DFT results

- single Co adatom at a type-A step edge (square microfacet) of Mg(0001): PBEsol (remark: the adatom is metastable, as it's lower once it enters or rearranges the surface) energy at the step's foot relative to the terrace -1.068 eV